Computed values

| Compound | Space group | System | Functional | Remark | Formation enthalpy [eV] |
|---|---|---|---|---|---|
| intermetallic MgZn6Ga2 | Immm | neutral Ga vacancy (V_{Ga}), pure-element reservoirs, 27-atom supercell | PET-OMat-S (machine-learned potential) | - | 0.18 |
| intermetallic InAu2Bi | Pm | neutral Au interstitial (Au_{i}), pure-element reservoirs, 24-atom supercell | DFT (PBEsol) | - | 0.79 |
| intermetallic BaAu4In6 | P-6m2 | neutral Au-on-In antisite (Au_{In}) (11-fold site), pure-element reservoirs, 33-atom supercell | DFT (PBEsol) | doubtful | 0.09 |
| Tl2ZnSiTe4 | I-42m | neutral Te vacancy, 32-atom cell, from the pure elements | DFT (PBEsol) | - | 1.62 |
| ordered WVS3.5Se0.5 | P3m1 | neutral vanadium vacancy (Vac_{V}) (next to 6 S), pure-element reservoirs, 36-atom supercell | HSE06+D3(BJ) | doubtful: it includes the strain energy of another functional's geometry | 6.59 |
| ordered Ga0.5Al0.5Se0.875S0.125 | P3m1 | neutral Se-on-Ga antisite (Se_{Ga}) (site 1 of 4), pure-element reservoirs, 48-atom supercell | rVV10 | - | 2.30 |
| Ge3Si2C3 | Fmm2 | neutral Ge-on-Si antisite (Ge_{Si}), pure-element reservoirs, 64-atom supercell | MACE-MPA-0 (machine-learned potential) | - | 0.71 |
| intermetallic IrPt2Al3 | I4/mmm | neutral Al vacancy (V_{Al}) (next to 4 Al, 2 Ir and 6 Pt), pure-element reservoirs, 24-atom supercell | rev-vdW-DF2 | doubtful: it includes the strain energy of another functional's geometry | 1.50 |